Simulation summary

formula, case, method, ionization potential [eV]
BiSbSeTe2, atomically thin sheet, r2SCAN meta-GGA, 5.28
ZrNCl (zirconium chloronitride), atomically thin sheet, HSE06@PBE, 7.33